DFT results

AlCu₂Ir (F4̄3m) was studied in HSE06 hybrid DFT, where its formation enthalpy equals -0.36 eV atom⁻¹. SnGaAg₂Ba (Imm2) was studied in PET-OMat-S (machine-learned potential), where its formation enthalpy equals -0.35 eV atom⁻¹. MnNi2CuN (P4/mmm) was studied in r2SCAN meta-GGA (remark: not the ground state), where its formation enthalpy equals -0.17 eV atom⁻¹. SrHfO3 (R-3) was studied in r2SCAN+D3(BJ)-ATM, where its formation enthalpy equals -3.60 eV atom⁻¹. As measured, SrHfO3 (monoclinic) has a formation enthalpy of -3.6972 eV/atom (298 K). Within HSE06 hybrid DFT, TaSi₄GeC₄ (Cm) is found to have a formation enthalpy of 0.14 eV atom⁻¹. TiSiC2 (R3m) was studied in r2SCAN meta-GGA, where its formation enthalpy equals -0.23 eV atom⁻¹. Within r2SCAN meta-GGA, PtTa₅ (Cmmm) is found to have a formation enthalpy of -0.25 eV atom⁻¹. Within r2SCAN meta-GGA, MnVTa (Imma) is found to have a formation enthalpy of -0.12 eV atom⁻¹. Within DFT (PBEsol), potassium azide (KN₃) (R3̄m) is found to have a formation enthalpy of -0.21 eV atom⁻¹. In the lab, KN3 (I4/mcm) shows a formation enthalpy of -0.33 kcal/mol. Within HSE06 hybrid DFT, KCuC2 (P4/mmm) is found to have a formation enthalpy of 0.23 eV atom⁻¹. VMoB₄ (P6/mmm) was studied in OFR2, where its formation enthalpy equals -0.50 eV atom⁻¹. K2HSBr (P21/m) was studied in vdW-DF3-opt1, where its formation enthalpy equals -1.34 eV atom⁻¹.